Relaxed structures from a DFT study of the etch step *AlBr2 + HBr(g) → *AlBr2-Br + H (on 1 O) (HBr splitting its H-Br bond; once the site has reacted with 2 HBr) on bare α-Al2O3(0001)

They can include metastable forms, forms that only their symmetry keeps from distorting, and reference structures, such as a clean host or a free molecule. Many lattices were held, and may come from another functional. Learned potentials proposed many of the starting structures, and made any amorphous part.

A slab (56 Al, 3 Br, 3 H and 84 O atoms), relaxed in r2SCAN+rVV10 with the first 35 atoms held:
146
Lattice="12.5758 0 0 -6.2879 10.891 0 0 0 22.5" pbc="T T F"
Al 0.001 0 6
Al 8.085 1.556 6
Al 3.594 3.112 6
Al -0.897 4.668 6
Al 7.187 6.224 6
Al 2.696 7.78 6
Al -1.796 9.335 6
O 11.002 0.59 6.137
O 1.299 1.069 6.137
O 3.871 1.453 6.137
O 6.511 2.146 6.137
O 9.383 2.625 6.137
O -0.621 3.009 6.137
O 2.019 3.702 6.137
O 4.892 4.181 6.137
O 7.464 4.565 6.137
O -2.472 5.258 6.137
O 0.401 5.737 6.137
O 2.972 6.121 6.137
O 5.612 6.814 6.137
O -4.091 7.293 6.137
O -1.519 7.677 6.137
O 1.121 8.369 6.137
O 3.994 8.848 6.137
O 6.565 9.233 6.137
O -3.37 9.925 6.137
O -0.498 10.404 6.137
O 2.074 10.789 6.137
Al 5.391 1.038 7.002
Al 0.899 2.594 7.002
Al 8.984 4.149 7.002
Al 4.492 5.705 7.002
Al 0.001 7.261 7.002
Al -4.491 8.817 7.002
Al 3.594 10.373 7.002
Al 2.701 0.528 7.281
Al 10.78 2.07 7.279
Al 6.278 3.634 7.288
Al 1.806 5.187 7.283
Al -2.691 6.745 7.279
Al 5.385 8.294 7.284
Al 0.898 9.851 7.281
O 4.262 0.044 8.292
O 6.778 0.545 8.274
O 9.585 0.954 8.303
O -0.225 1.633 8.277
O 2.294 2.112 8.273
O 5.103 2.476 8.266
O 7.883 3.17 8.29
O 10.38 3.683 8.282
O 0.612 4.041 8.267
O 3.389 4.733 8.263
O 5.918 5.223 8.29
O 8.692 5.617 8.309
O -1.13 6.274 8.29
O 1.391 6.787 8.275
O 4.216 7.161 8.269
O 6.981 7.85 8.28
O -3.087 8.349 8.276
O -0.286 8.704 8.273
O 2.486 9.406 8.281
O 5.008 9.9 8.291
O -4.788 10.268 8.27
Al -0.868 4.653 9.148
Al 0.001 0.031 9.165
Al 8.036 1.531 9.186
Al 3.599 3.12 9.18
Al 7.169 6.245 9.235
Al 2.708 7.777 9.177
Al -1.773 9.317 9.189
Al 8.98 4.156 9.496
Al -4.494 8.836 9.483
Al 5.367 1.038 9.601
Al 0.912 2.59 9.623
Al 4.504 5.691 9.63
Al 0.008 7.265 9.594
Al 3.586 10.361 9.6
O 1.096 0.938 10.441
O 3.851 1.664 10.447
O 2.196 3.616 10.423
O 4.703 4.047 10.443
O 2.96 6.352 10.414
O 8.368 0.137 10.48
O 11.187 0.476 10.454
O 6.684 2.022 10.459
O -0.623 3.236 10.484
O 7.546 4.745 10.546
O 0.211 5.613 10.45
O 5.818 6.684 10.459
O 8.305 7.317 10.531
O -1.507 7.875 10.471
O 1.291 8.268 10.477
O 3.813 8.749 10.472
O -3.281 9.795 10.535
O -0.713 10.293 10.474
O 9.23 2.653 10.595
O -2.357 5.096 10.568
O 6.656 9.41 10.57
Al 2.691 0.612 11.443
Al 1.88 5.196 11.389
Al 10.83 2.024 11.478
Al 0.889 9.85 11.485
Al 6.186 3.619 11.554
Al -2.688 6.75 11.562
Al 5.338 8.237 11.556
Al -0.841 4.676 11.703
Al 12.533 0.029 11.752
Al 8.039 1.548 11.804
Al 3.518 3.14 11.795
Al 2.698 7.753 11.773
Al -1.802 9.348 11.792
Al 7.079 6.195 11.915
Al 8.884 4.156 12.085
Al -4.498 8.723 12.058
O 6.917 0.438 12.636
O 9.605 1.13 12.611
O -0.375 1.552 12.604
O 2.344 2.033 12.552
O 5.036 2.661 12.635
O 7.641 3.085 12.594
O -2.051 3.591 12.642
O 0.672 4.163 12.623
O 3.186 4.691 12.553
O 5.927 5.098 12.619
O 8.692 5.789 12.58
O -1.25 6.158 12.624
O 1.523 6.636 12.586
O 4.186 7.292 12.598
O 6.764 7.773 12.616
O -2.93 8.237 12.592
O -0.285 8.935 12.643
O 2.285 9.3 12.62
O 5.142 9.798 12.608
O -4.763 10.417 12.598
O -2.235 10.886 12.601
Al -0.012 7.288 12.848
Al 5.349 1.032 12.91
Al 3.576 10.363 12.88
Al 4.418 5.691 13.311
H 0.764 4.689 13.441
Al 0.897 2.353 13.535
H -1.791 3.488 13.602
H -4.636 10.677 13.582
Br 1.602 0.808 15.289
Br -0.343 3.616 15.274
Br 4.209 5.648 15.571

A slab (56 Al, 3 Br, 3 H and 84 O atoms), relaxed in r2SCAN+rVV10 with the first 35 atoms held:
146
Lattice="12.5758 0 0 -6.2879 10.891 0 0 0 22.5" pbc="T T F"
Al 0.001 0 6
Al 8.085 1.556 6
Al 3.594 3.112 6
Al -0.897 4.668 6
Al 7.187 6.224 6
Al 2.696 7.78 6
Al -1.796 9.335 6
O 11.002 0.59 6.137
O 1.299 1.069 6.137
O 3.871 1.453 6.137
O 6.511 2.146 6.137
O 9.383 2.625 6.137
O -0.621 3.009 6.137
O 2.019 3.702 6.137
O 4.892 4.181 6.137
O 7.464 4.565 6.137
O -2.472 5.258 6.137
O 0.401 5.737 6.137
O 2.972 6.121 6.137
O 5.612 6.814 6.137
O -4.091 7.293 6.137
O -1.519 7.677 6.137
O 1.121 8.369 6.137
O 3.994 8.848 6.137
O 6.565 9.233 6.137
O -3.37 9.925 6.137
O -0.498 10.404 6.137
O 2.074 10.789 6.137
Al 5.391 1.038 7.002
Al 0.899 2.594 7.002
Al 8.984 4.149 7.002
Al 4.492 5.705 7.002
Al 0.001 7.261 7.002
Al -4.491 8.817 7.002
Al 3.594 10.373 7.002
Al 2.692 0.527 7.275
Al 10.777 2.074 7.284
Al 6.291 3.632 7.283
Al 1.798 5.189 7.281
Al -2.695 6.734 7.283
Al 5.383 8.297 7.283
Al 0.909 9.851 7.284
O 4.269 0.045 8.293
O 6.779 0.562 8.285
O 9.605 0.928 8.27
O -0.21 1.636 8.266
O 2.312 2.113 8.287
O 5.09 2.48 8.276
O 7.857 3.161 8.3
O 10.374 3.677 8.278
O 0.613 4.047 8.277
O 3.375 4.735 8.268
O 5.889 5.218 8.271
O 8.686 5.611 8.298
O -1.112 6.296 8.278
O 1.398 6.793 8.281
O 4.21 7.15 8.266
O 6.979 7.836 8.285
O -3.092 8.344 8.282
O -0.286 8.732 8.293
O 2.487 9.396 8.272
O 5.021 9.885 8.289
O -4.783 10.261 8.274
Al -0.006 0.036 9.162
Al 8.115 1.53 9.198
Al 3.59 3.143 9.182
Al -0.901 4.668 9.159
Al 7.155 6.205 9.197
Al 2.712 7.787 9.181
Al -1.795 9.316 9.186
Al 5.384 1.04 9.5
Al -4.501 8.814 9.492
Al 0.886 2.599 9.612
Al 8.974 4.138 9.608
Al 4.495 5.707 9.593
Al 0.023 7.266 9.593
Al 3.605 10.354 9.639
O 8.361 0.109 10.437
O 11.22 0.474 10.432
O 1.103 0.941 10.419
O 2.974 6.331 10.447
O 3.824 8.708 10.447
O 3.908 1.613 10.505
O 6.591 1.987 10.544
O 9.187 2.514 10.476
O -0.616 3.234 10.48
O 2.204 3.59 10.456
O 4.686 4.079 10.46
O 7.459 4.783 10.48
O -2.293 5.162 10.466
O 0.224 5.621 10.466
O 5.791 6.683 10.465
O 8.308 7.278 10.546
O -1.492 7.905 10.461
O 1.299 8.264 10.486
O -3.253 9.797 10.519
O 6.682 9.386 10.582
O -0.734 10.396 10.576
Al 2.621 0.58 11.386
Al 1.838 5.204 11.373
Al 10.804 2.041 11.533
Al 6.265 3.63 11.511
Al -2.673 6.713 11.521
Al 5.341 8.276 11.557
Al 0.995 9.855 11.554
Al -0.923 4.641 11.711
Al 12.481 0.004 11.772
Al 8.17 1.51 11.82
Al 3.547 3.113 11.804
Al 7.149 6.178 11.807
Al 2.701 7.8 11.78
Al -1.776 9.284 11.778
Al -4.525 8.711 12.105
Al 5.467 1.065 12.157
O 4.101 -0.001 12.619
O 6.986 0.436 12.602
O 9.676 1.06 12.594
O -0.332 1.542 12.6
O 2.392 1.979 12.557
O 5.084 2.677 12.581
O 7.699 3.067 12.604
O -2.011 3.558 12.625
O 0.643 4.188 12.639
O 3.152 4.644 12.622
O 8.712 5.764 12.61
O -1.247 6.165 12.625
O 1.551 6.629 12.601
O 4.186 7.309 12.639
O 6.76 7.711 12.608
O -2.934 8.218 12.57
O -0.264 8.922 12.633
O 2.364 9.317 12.612
O 5.107 9.778 12.576
O -4.762 10.417 12.59
O 6.032 5.082 12.655
Al 0.01 7.28 12.847
Al 8.988 4.117 12.885
Al 4.469 5.672 12.907
Al 0.919 2.461 13.349
Al 3.615 10.351 13.32
H 0.772 4.694 13.463
H -4.512 10.566 13.628
H -2.532 10.863 13.62
Br -3.579 10.693 15.249
Br 0.822 3.143 15.509
Br 3.667 10.357 15.584

A slab (56 Al, 3 Br, 3 H and 84 O atoms), relaxed in r2SCAN+rVV10 with the first 35 atoms held:
146
Lattice="12.5758 0 0 -6.2879 10.891 0 0 0 22.5" pbc="T T F"
Al 0.001 0 6
Al 8.085 1.556 6
Al 3.594 3.112 6
Al -0.897 4.668 6
Al 7.187 6.224 6
Al 2.696 7.78 6
Al -1.796 9.335 6
O 11.002 0.59 6.137
O 1.299 1.069 6.137
O 3.871 1.453 6.137
O 6.511 2.146 6.137
O 9.383 2.625 6.137
O -0.621 3.009 6.137
O 2.019 3.702 6.137
O 4.892 4.181 6.137
O 7.464 4.565 6.137
O -2.472 5.258 6.137
O 0.401 5.737 6.137
O 2.972 6.121 6.137
O 5.612 6.814 6.137
O -4.091 7.293 6.137
O -1.519 7.677 6.137
O 1.121 8.369 6.137
O 3.994 8.848 6.137
O 6.565 9.233 6.137
O -3.37 9.925 6.137
O -0.498 10.404 6.137
O 2.074 10.789 6.137
Al 5.391 1.038 7.002
Al 0.899 2.594 7.002
Al 8.984 4.149 7.002
Al 4.492 5.705 7.002
Al 0.001 7.261 7.002
Al -4.491 8.817 7.002
Al 3.594 10.373 7.002
Al 2.691 0.529 7.272
Al 10.778 2.075 7.285
Al 6.292 3.632 7.283
Al 1.798 5.189 7.283
Al -2.694 6.732 7.283
Al 5.382 8.297 7.283
Al 0.91 9.849 7.285
O 4.27 0.04 8.296
O 6.779 0.561 8.289
O 9.606 0.927 8.272
O -0.21 1.635 8.261
O 2.317 2.11 8.285
O 5.088 2.478 8.274
O 7.855 3.159 8.302
O 10.372 3.68 8.277
O 0.613 4.047 8.276
O 3.378 4.738 8.265
O 5.89 5.216 8.27
O 8.685 5.613 8.3
O -1.114 6.299 8.279
O 1.398 6.796 8.28
O 4.212 7.15 8.268
O 6.981 7.833 8.284
O -3.094 8.344 8.283
O -0.287 8.737 8.299
O 2.488 9.396 8.273
O 5.02 9.885 8.289
O -4.781 10.261 8.272
Al -0.008 0.039 9.159
Al 8.119 1.53 9.204
Al 3.59 3.15 9.18
Al -0.902 4.67 9.165
Al 7.152 6.199 9.195
Al 2.713 7.786 9.185
Al -1.8 9.308 9.188
Al 5.382 1.04 9.484
Al -4.505 8.816 9.481
Al 0.886 2.608 9.617
Al 8.98 4.136 9.613
Al 4.492 5.707 9.598
Al 0.028 7.264 9.599
Al 3.606 10.354 9.642
O 8.363 0.108 10.443
O 11.222 0.476 10.437
O 1.097 0.944 10.409
O 2.22 3.588 10.443
O 3.828 8.708 10.448
O 3.919 1.6 10.509
O 6.581 1.98 10.547
O 9.184 2.511 10.481
O -0.624 3.227 10.468
O 4.694 4.077 10.458
O 7.463 4.786 10.484
O -2.291 5.16 10.471
O 0.226 5.622 10.459
O 2.974 6.328 10.453
O 5.797 6.681 10.466
O -1.491 7.913 10.466
O 1.301 8.27 10.489
O -3.253 9.797 10.53
O 8.319 7.293 10.557
O 6.679 9.384 10.568
O -0.744 10.414 10.613
Al 2.606 0.6 11.366
Al 1.833 5.187 11.397
Al 6.266 3.632 11.518
Al -2.659 6.703 11.532
Al 10.828 2.045 11.556
Al 5.348 8.278 11.556
Al 1.007 9.849 11.572
Al -0.895 4.623 11.723
Al 12.478 0.012 11.767
Al 8.185 1.507 11.83
Al 3.547 3.116 11.809
Al 7.151 6.176 11.813
Al 2.708 7.793 11.781
Al -1.765 9.27 11.792
Al 5.486 1.069 12.076
Al -4.511 8.693 12.052
O 2.394 1.985 12.546
O -4.751 10.397 12.549
O 4.111 0.009 12.648
O 6.986 0.437 12.603
O 9.689 1.057 12.603
O -0.307 1.538 12.63
O 5.089 2.664 12.575
O 7.704 3.067 12.605
O -2.006 3.555 12.627
O 0.673 4.154 12.577
O 3.17 4.644 12.628
O 8.716 5.765 12.614
O -1.24 6.159 12.624
O 1.567 6.63 12.604
O 4.199 7.313 12.639
O 6.772 7.717 12.603
O -2.93 8.221 12.589
O 2.377 9.313 12.618
O 5.119 9.778 12.579
O 6.038 5.082 12.664
O -0.257 8.905 12.652
Al 8.996 4.116 12.884
Al 4.475 5.678 12.916
Al 0.025 7.258 12.879
Al 3.628 10.347 13.327
H 0.741 4.613 13.448
Al 0.962 2.352 13.53
H 3.774 0.106 13.564
H -4.682 10.637 13.564
Br 1.8 0.578 15.235
Br 0.553 3.761 15.42
Br 3.643 10.338 15.593

A slab (56 Al, 3 Br, 3 H and 84 O atoms), relaxed in r2SCAN+rVV10 with the first 35 atoms held:
146
Lattice="12.5758 0 0 -6.2879 10.891 0 0 0 22.5" pbc="T T F"
Al 0.001 0 6
Al 8.085 1.556 6
Al 3.594 3.112 6
Al -0.897 4.668 6
Al 7.187 6.224 6
Al 2.696 7.78 6
Al -1.796 9.335 6
O 11.002 0.59 6.137
O 1.299 1.069 6.137
O 3.871 1.453 6.137
O 6.511 2.146 6.137
O 9.383 2.625 6.137
O -0.621 3.009 6.137
O 2.019 3.702 6.137
O 4.892 4.181 6.137
O 7.464 4.565 6.137
O -2.472 5.258 6.137
O 0.401 5.737 6.137
O 2.972 6.121 6.137
O 5.612 6.814 6.137
O -4.091 7.293 6.137
O -1.519 7.677 6.137
O 1.121 8.369 6.137
O 3.994 8.848 6.137
O 6.565 9.233 6.137
O -3.37 9.925 6.137
O -0.498 10.404 6.137
O 2.074 10.789 6.137
Al 5.391 1.038 7.002
Al 0.899 2.594 7.002
Al 8.984 4.149 7.002
Al 4.492 5.705 7.002
Al 0.001 7.261 7.002
Al -4.491 8.817 7.002
Al 3.594 10.373 7.002
Al 2.692 0.527 7.275
Al 10.777 2.074 7.284
Al 6.291 3.632 7.283
Al 1.798 5.189 7.281
Al -2.695 6.734 7.283
Al 5.384 8.297 7.283
Al 0.909 9.851 7.284
O 4.269 0.046 8.292
O 6.78 0.563 8.284
O 9.606 0.928 8.269
O -0.21 1.636 8.266
O 2.312 2.113 8.287
O 5.09 2.481 8.276
O 7.857 3.161 8.3
O 10.374 3.677 8.278
O 0.613 4.047 8.277
O 3.375 4.735 8.268
O 5.89 5.218 8.271
O 8.686 5.611 8.298
O -1.112 6.295 8.278
O 1.398 6.792 8.28
O 4.211 7.15 8.266
O 6.979 7.836 8.286
O -3.092 8.344 8.282
O -0.286 8.732 8.292
O 2.488 9.396 8.272
O 5.022 9.885 8.291
O -4.784 10.261 8.275
Al -0.005 0.038 9.163
Al 8.116 1.53 9.197
Al 3.591 3.143 9.182
Al -0.901 4.668 9.159
Al 7.155 6.205 9.198
Al 2.712 7.787 9.18
Al -1.794 9.316 9.185
Al 5.384 1.041 9.499
Al -4.501 8.814 9.493
Al 0.887 2.599 9.613
Al 8.974 4.138 9.608
Al 4.495 5.708 9.593
Al 0.023 7.265 9.592
Al 3.606 10.354 9.639
O 8.362 0.11 10.435
O 11.222 0.472 10.434
O 1.104 0.941 10.42
O 2.975 6.332 10.448
O 3.826 8.708 10.448
O 3.908 1.615 10.503
O 6.589 1.986 10.545
O 9.188 2.514 10.476
O -0.615 3.233 10.482
O 2.204 3.591 10.457
O 4.687 4.08 10.46
O 7.459 4.783 10.48
O -2.293 5.161 10.466
O 0.224 5.621 10.467
O 5.791 6.683 10.467
O 8.308 7.277 10.546
O -1.492 7.905 10.46
O 1.299 8.264 10.483
O -3.253 9.798 10.518
O 6.684 9.385 10.59
O -0.733 10.394 10.57
Al 2.624 0.581 11.386
Al 1.838 5.205 11.374
Al 10.805 2.042 11.533
Al 6.266 3.631 11.511
Al -2.673 6.714 11.521
Al 0.994 9.854 11.549
Al 5.342 8.277 11.561
Al -0.924 4.641 11.712
Al 12.48 0.004 11.776
Al 8.172 1.51 11.819
Al 3.547 3.114 11.803
Al 7.15 6.179 11.808
Al 2.702 7.799 11.778
Al -1.776 9.285 11.776
Al -4.526 8.712 12.107
Al 5.471 1.068 12.156
O 4.104 0.001 12.613
O 6.988 0.435 12.6
O 9.677 1.06 12.593
O -0.332 1.542 12.601
O 2.393 1.979 12.558
O 5.084 2.679 12.581
O 7.7 3.067 12.604
O -2.011 3.558 12.626
O 0.643 4.189 12.642
O 3.152 4.644 12.623
O 8.713 5.764 12.609
O -1.247 6.165 12.625
O 1.552 6.63 12.6
O 4.186 7.309 12.64
O 6.761 7.712 12.611
O -2.934 8.219 12.568
O -0.264 8.924 12.631
O 2.362 9.316 12.606
O 5.105 9.78 12.584
O -4.761 10.419 12.596
O 6.033 5.083 12.656
Al 0.01 7.282 12.842
Al 8.988 4.117 12.888
Al 4.469 5.673 12.905
Al 0.92 2.462 13.347
Al 3.607 10.351 13.321
H 0.771 4.695 13.466
H -4.502 10.566 13.628
H -2.522 10.859 13.621
Br -3.541 10.683 15.248
Br 0.827 3.127 15.512
Br 3.588 10.349 15.585

A slab (56 Al, 3 Br, 3 H and 84 O atoms), relaxed in r2SCAN+rVV10 with the first 35 atoms held:
146
Lattice="12.5758 0 0 -6.2879 10.891 0 0 0 22.5" pbc="T T F"
Al 0.001 0 6
Al 8.085 1.556 6
Al 3.594 3.112 6
Al -0.897 4.668 6
Al 7.187 6.224 6
Al 2.696 7.78 6
Al -1.796 9.335 6
O 11.002 0.59 6.137
O 1.299 1.069 6.137
O 3.871 1.453 6.137
O 6.511 2.146 6.137
O 9.383 2.625 6.137
O -0.621 3.009 6.137
O 2.019 3.702 6.137
O 4.892 4.181 6.137
O 7.464 4.565 6.137
O -2.472 5.258 6.137
O 0.401 5.737 6.137
O 2.972 6.121 6.137
O 5.612 6.814 6.137
O -4.091 7.293 6.137
O -1.519 7.677 6.137
O 1.121 8.369 6.137
O 3.994 8.848 6.137
O 6.565 9.233 6.137
O -3.37 9.925 6.137
O -0.498 10.404 6.137
O 2.074 10.789 6.137
Al 5.391 1.038 7.002
Al 0.899 2.594 7.002
Al 8.984 4.149 7.002
Al 4.492 5.705 7.002
Al 0.001 7.261 7.002
Al -4.491 8.817 7.002
Al 3.594 10.373 7.002
Al 2.701 0.528 7.275
Al 10.771 2.076 7.28
Al 6.289 3.626 7.285
Al 1.8 5.186 7.281
Al -2.693 6.735 7.283
Al 5.381 8.296 7.28
Al 0.908 9.858 7.283
O 4.256 0.044 8.289
O 6.777 0.554 8.274
O 9.597 0.929 8.269
O -0.219 1.642 8.267
O 2.291 2.112 8.277
O 5.096 2.481 8.271
O 7.877 3.185 8.273
O 10.381 3.683 8.276
O 0.609 4.049 8.28
O 3.377 4.728 8.273
O 5.89 5.22 8.276
O 8.691 5.627 8.303
O -1.11 6.291 8.283
O 1.402 6.78 8.286
O 4.213 7.147 8.268
O 6.981 7.839 8.292
O -3.086 8.358 8.294
O -0.271 8.706 8.274
O 2.488 9.389 8.276
O 5.019 9.881 8.286
O -4.791 10.264 8.28
Al -0.022 0.046 9.14
Al 8.087 1.555 9.178
Al 3.593 3.113 9.168
Al -0.903 4.665 9.163
Al 7.155 6.204 9.199
Al 2.713 7.776 9.181
Al -1.744 9.327 9.157
Al -4.498 8.826 9.478
Al 5.407 1.044 9.614
Al 0.883 2.604 9.607
Al 8.978 4.146 9.601
Al 4.5 5.692 9.589
Al 0.019 7.253 9.587
Al 3.576 10.353 9.632
O 8.336 0.107 10.43
O 11.203 0.466 10.415
O 1.088 0.932 10.429
O 3.855 1.651 10.437
O 6.705 2.053 10.432
O 9.213 2.532 10.47
O -0.611 3.236 10.493
O 2.19 3.587 10.46
O 4.691 4.066 10.469
O 7.472 4.795 10.483
O -2.291 5.164 10.475
O 0.227 5.616 10.486
O 2.985 6.324 10.451
O 5.789 6.681 10.474
O -1.505 7.883 10.465
O 1.285 8.245 10.494
O 3.816 8.708 10.454
O -0.751 10.297 10.481
O 8.314 7.305 10.561
O 6.688 9.381 10.61
O -3.306 9.812 10.588
Al 2.652 0.616 11.337
Al 1.855 5.192 11.359
Al 10.768 2.048 11.514
Al 6.266 3.569 11.48
Al -2.668 6.725 11.533
Al 0.931 9.888 11.522
Al 5.334 8.268 11.571
Al 12.446 0.002 11.731
Al -0.929 4.643 11.721
Al -1.761 9.315 11.741
Al 8.101 1.518 11.758
Al 3.58 3.07 11.773
Al 7.14 6.163 11.818
Al 2.688 7.813 11.78
Al -4.518 8.697 12.024
O 6.916 0.469 12.57
O 9.624 1.072 12.558
O -0.355 1.532 12.575
O 2.403 1.95 12.553
O 5.098 2.628 12.572
O 7.681 3.055 12.619
O -2.012 3.557 12.637
O 3.15 4.604 12.613
O 6.024 5.055 12.644
O 8.713 5.767 12.616
O -1.248 6.169 12.634
O 1.558 6.612 12.607
O 4.175 7.303 12.645
O 6.77 7.716 12.611
O -2.929 8.256 12.583
O -0.276 8.939 12.638
O 2.32 9.334 12.594
O 5.086 9.786 12.582
O 4.125 0.001 12.694
O 0.629 4.182 12.704
O -4.795 10.397 12.656
Al 0.015 7.291 12.771
Al 8.978 4.109 12.853
Al 4.459 5.653 12.861
Al 5.52 1.132 13.32
Al 0.908 2.454 13.289
Al 3.57 10.373 13.285
H 0.822 4.755 13.464
H -2.592 10.651 13.532
H -4.856 10.559 13.608
Br 5.196 0.928 15.549
Br 0.995 2.569 15.54
Br 3.595 10.402 15.56

A slab (56 Al, 3 Br, 3 H and 84 O atoms), relaxed in r2SCAN+rVV10 with the first 35 atoms held:
146
Lattice="12.5758 0 0 -6.2879 10.891 0 0 0 22.5" pbc="T T F"
Al 0.001 0 6
Al 8.085 1.556 6
Al 3.594 3.112 6
Al -0.897 4.668 6
Al 7.187 6.224 6
Al 2.696 7.78 6
Al -1.796 9.335 6
O 11.002 0.59 6.137
O 1.299 1.069 6.137
O 3.871 1.453 6.137
O 6.511 2.146 6.137
O 9.383 2.625 6.137
O -0.621 3.009 6.137
O 2.019 3.702 6.137
O 4.892 4.181 6.137
O 7.464 4.565 6.137
O -2.472 5.258 6.137
O 0.401 5.737 6.137
O 2.972 6.121 6.137
O 5.612 6.814 6.137
O -4.091 7.293 6.137
O -1.519 7.677 6.137
O 1.121 8.369 6.137
O 3.994 8.848 6.137
O 6.565 9.233 6.137
O -3.37 9.925 6.137
O -0.498 10.404 6.137
O 2.074 10.789 6.137
Al 5.391 1.038 7.002
Al 0.899 2.594 7.002
Al 8.984 4.149 7.002
Al 4.492 5.705 7.002
Al 0.001 7.261 7.002
Al -4.491 8.817 7.002
Al 3.594 10.373 7.002
Al 2.698 0.527 7.277
Al 10.774 2.074 7.283
Al 6.289 3.628 7.283
Al 1.798 5.187 7.282
Al -2.694 6.736 7.282
Al 5.382 8.298 7.281
Al 0.906 9.855 7.282
O 4.261 0.048 8.293
O 6.778 0.56 8.275
O 9.598 0.93 8.272
O -0.213 1.637 8.271
O 2.297 2.112 8.281
O 5.096 2.482 8.275
O 7.869 3.179 8.281
O 10.379 3.68 8.276
O 0.612 4.047 8.278
O 3.378 4.729 8.273
O 5.889 5.22 8.275
O 8.688 5.62 8.3
O -1.111 6.29 8.278
O 1.401 6.784 8.282
O 4.211 7.148 8.266
O 6.979 7.839 8.287
O -3.086 8.351 8.287
O -0.278 8.711 8.275
O 2.486 9.394 8.275
O 5.019 9.885 8.29
O -4.788 10.263 8.277
Al -0.009 0.04 9.158
Al 8.089 1.551 9.18
Al 3.592 3.117 9.17
Al -0.9 4.663 9.158
Al 7.155 6.208 9.197
Al 2.712 7.782 9.177
Al -1.76 9.324 9.176
Al -4.496 8.823 9.478
Al 5.395 1.04 9.582
Al 0.888 2.593 9.615
Al 8.977 4.146 9.598
Al 4.496 5.699 9.587
Al 0.014 7.257 9.581
Al 3.587 10.36 9.631
O 8.34 0.113 10.433
O 11.21 0.474 10.425
O 1.105 0.933 10.445
O 2.982 6.331 10.448
O 3.816 8.713 10.447
O 3.865 1.657 10.463
O 6.674 2.037 10.47
O 9.204 2.53 10.471
O -0.612 3.235 10.489
O 2.19 3.598 10.459
O 4.689 4.073 10.474
O 7.465 4.79 10.479
O -2.294 5.162 10.466
O 0.223 5.621 10.475
O 5.785 6.682 10.47
O 8.304 7.289 10.545
O -1.498 7.884 10.466
O 1.287 8.25 10.484
O -0.726 10.309 10.484
O 6.685 9.386 10.598
O -3.29 9.794 10.551
Al 2.672 0.587 11.406
Al 1.84 5.209 11.36
Al 10.779 2.048 11.517
Al 6.27 3.603 11.475
Al -2.671 6.722 11.519
Al 0.942 9.866 11.499
Al 5.336 8.28 11.561
Al -0.933 4.645 11.712
Al 12.462 0.013 11.753
Al 8.124 1.526 11.763
Al 3.541 3.101 11.768
Al 7.141 6.176 11.811
Al 2.691 7.815 11.774
Al -1.789 9.324 11.768
Al -4.519 8.703 12.037
O 6.957 0.452 12.61
O 9.632 1.075 12.567
O -0.355 1.542 12.595
O 2.394 1.979 12.578
O 5.07 2.686 12.618
O 7.677 3.06 12.613
O -2.016 3.559 12.629
O 3.144 4.632 12.611
O 6.025 5.069 12.643
O 8.708 5.764 12.606
O -1.254 6.167 12.625
O 1.549 6.631 12.595
O 4.176 7.318 12.64
O 6.765 7.721 12.604
O -2.938 8.226 12.567
O -0.278 8.948 12.635
O 2.325 9.337 12.586
O 5.087 9.792 12.576
O -4.794 10.402 12.63
O -2.221 10.871 12.633
O 0.628 4.199 12.676
Al 5.398 1.045 12.797
Al 0.001 7.297 12.761
Al 8.977 4.112 12.855
Al 4.46 5.672 12.856
Al 0.899 2.477 13.31
Al 3.577 10.37 13.283
H 0.786 4.749 13.463
H -4.659 10.535 13.593
H -2.697 10.506 14.168
Br 0.904 2.855 15.541
Br -3.313 10.342 15.504
Br 3.581 10.402 15.56
